DFT results

When the band of the antisymmetric Si-H stretch of SiH3 bonded to Ge (2 modes per cell) at the reacting site after the step SiH3Cl(g) → SiH3* + Cl* (at neighbouring atoms of two dimers in one row (bare Ge and bare Ge)) on otherwise H-passivated Si(001)-(2×1) surface (simulation cell of 2.4 nm²) is calculated with PBEsol (remark: not checked against measurements; the product may have lower forms; rough, from few k-points), the infrared intensity per cell, sum of the two in-plane polarizations is 150 km/mol. We ran PBEsol on the band of the bend of OH bonded to Si (mixed with the Si-O stretch of OH bonded to Si; motion of the slab's own bonds; the 2nd highest in wavenumber of 4 such; one mode per cell) at the reacting site before the step O-H* + Hf(NEtMe)4 → O-Hf(NEtMe)3* + HNEtMe on a-SiO2 surface at a coverage of 4.1 OH/nm² (simulation cell of 1.5 nm²) (remark: not checked against measurements; one small patch, and a learned potential made the glass; rough, from few k-points) and found that its infrared intensity per cell, sum of the two in-plane polarizations is 41 km/mol.